Simulation summary

We ran r²SCAN+D3(BJ)-ATM on Vac_As^0 (site 2 of 5) in trigonal In6PAs5 (P3m1, No. 156) (36-atom supercell) (remark: doubtful) and found that its total spin magnetic moment of the cell is 0.993 Bohr magnetons.
When H_i^0 in rhombohedral Li2TaNbO6 (R3, No. 146) (40-atom supercell) is calculated with RPBE (remark: doubtful), the total spin magnetic moment of the cell is 0.327 Bohr magnetons and the largest local magnetic moment (spin contribution) is 0.104 Bohr magnetons.
When As_Se (site 1 of 3) in trigonal InGa3Se3S (P3m1, No. 156) (sublattice concentration 1/12) is calculated with PBE+D3(BJ) (remark: doubtful: the moment doesn't fit the electron count, so bands are partly filled on this k-mesh), the total spin magnetic moment of the cell is 0.556 Bohr magnetons and the largest local magnetic moment (spin contribution) is 0.054 Bohr magnetons.
When C_N (site 1 of 8) in monoclinic Si5GeN8 (Pm, No. 6) (sublattice concentration 1/16) is calculated with PBE+D3, the total spin magnetic moment of the cell is 1 Bohr magnetons and the largest local magnetic moment (spin contribution) is 0.552 Bohr magnetons.
We ran PBE+D3(BJ) on In_W in rhombohedral tungsten(IV) sulfide (sublattice concentration 1/16) (remark: doubtful: the moment doesn't fit the electron count, so bands are partly filled on this k-mesh) and found that its total spin magnetic moment of the cell is 0.551 Bohr magnetons and its largest local magnetic moment (spin contribution) is 0.037 Bohr magnetons.
We ran AM05 on Vac_Li^0 in ferroelectric lithium metaniobate (40-atom supercell) and found that its total spin magnetic moment of the cell is 1 Bohr magnetons and its largest local magnetic moment (spin contribution) is 0.117 Bohr magnetons.
We ran PBEsol on Vac_Al^0 (site 3 of 3) in rhombohedral GaAl3O6 (R3, No. 146) (40-atom supercell) (remark: doubtful) and found that its total spin magnetic moment of the cell is 2.999 Bohr magnetons and its largest local magnetic moment (spin contribution) is 0.336 Bohr magnetons.
We ran LDA on Vac_Ba^0 in orthorhombic Ba2SrTi3O9 (Pmm2, No. 25) (30-atom supercell) (remark: doubtful: the moment doesn't fit the electron count, so bands are partly filled on this k-mesh) and found that its total spin magnetic moment of the cell is 0.501 Bohr magnetons and its largest local magnetic moment (spin contribution) is 0.095 Bohr magnetons.
We ran PBEsol on Vac_La^0 in hexagonal lanthanum sesquioxide (30-atom supercell) and found that its total spin magnetic moment of the cell is 3 Bohr magnetons and its largest local magnetic moment (spin contribution) is 0.177 Bohr magnetons.
When Vac_Ti^0 in rhombohedral Cd2TiSnO6 (R3, No. 146) (40-atom supercell) is calculated with r2SCAN, the total spin magnetic moment of the cell is 4 Bohr magnetons and the largest local magnetic moment (spin contribution) is 0.605 Bohr magnetons.
We ran PBE on Vac_Si^0 in hexagonal SiO2 (silicon(IV) oxide) (P6322, No. 182) (36-atom supercell) and found that its total spin magnetic moment of the cell is 3.997 Bohr magnetons and its largest local magnetic moment (spin contribution) is 0.767 Bohr magnetons.
When Ga substituting for Zn (next to 3 S and 1 Se) in Zn2SSe (R3m) (1 in 14) is calculated with PBEsol, the total spin magnetic moment of the cell is 0.923 Bohr magnetons and the largest local magnetic moment (spin contribution) is 0.243 Bohr magnetons.